DFT results

Task: estimate the r2SCAN meta-GGA result for CaCoNiGe2 (I-4m2, no. 119) (-3% (001) biaxial strain, out-of-plane dimension fixed).
Answer: theoretical band gap 0.00 eV

Q: What does HSE06+D3 give for C4H6N6O3 (C2/c, no. 15) (-2.4% isotropic strain within the (001) plane)?
A: The theoretical band gap is 3.22 eV.

Q: What does HSE06 hybrid DFT give for Rb2AuBr7 (I4/mmm)?
A: The theoretical band gap is 2.22 eV.

Q: What does DFT-LDA give for MoS2 (R-3m, no. 166) (same cell size and shape as NbS2)?
A: The theoretical band gap is 0.00 eV.

Q: What does revM11 give for SrZrO3 (Cmcm, no. 63) (pressurized to 5 GPa)?
A: The theoretical band gap is 10.95 eV.

Q: What does r2SCAN+rVV10 give for TaTi2W3Al2 (C2, no. 5)?
A: The theoretical band gap is 0.00 eV.

Task: estimate the HISS result for FeCuSi (Cmcm) (at 8 GPa).
Answer: theoretical band gap 0.00 eV

Task: estimate the GGA-PBEsol result for Hf6IrCo (I4/mmm, no. 139).
Answer: theoretical band gap 0.00 eV

Task: estimate the HSE06 hybrid DFT result for Gd3Si2 (P4/mbm).
Answer: theoretical band gap 0.00 eV

Q: What does HSE06 hybrid DFT give for wurtzite ZnS (initial structure: wurtzite)?
A: The theoretical band gap is 3.37 eV.
Experimentally, it has a band gap of 3.91 eV (2H, 2 K, gap at Gamma).

Task: estimate the HSE06 hybrid DFT result for Ca8BiAsTe4Br2 (C222, no. 21).
Answer: theoretical band gap 1.45 eV

Q: What does evGW0@r2SCAN give for Be2HgZn2Te5 (I-4m2, no. 119)?
A: The theoretical band gap is 2.24 eV.

Q: What does TASK give for YClAt2 (R3m, no. 160)?
A: The theoretical band gap is 3.10 eV.

Q: What does evGW0@r2SCAN give for Ti4Co3IrP4 (P-43m) (on the lattice of Ti4Co3IrAs4)?
A: The theoretical band gap is 1.49 eV.

Q: What does evGW0@r2SCAN give for Ba2BiH (P4/nmm, no. 129)?
A: The theoretical band gap is 1.34 eV.

Q: What does HSE12s give for La3Y2LuO9 (P3m1, no. 156) (-2.25% (10-10) biaxial strain, out-of-plane dimension fixed)?
A: The theoretical band gap is 5.15 eV.